Task: estimate the r²SCAN result for Mo migration by the interstitial mechanism in V2AlC (space group P63/mmc).
Answer: magnetic moment of Mo (in the lowest state) 0 μB, relaxation volume (in the lowest state) 18.3 Å³, shortest Mo-Al distance (in the lowest state) 2.45 Å and shortest Mo-V distance (in the lowest state) 2.62 Å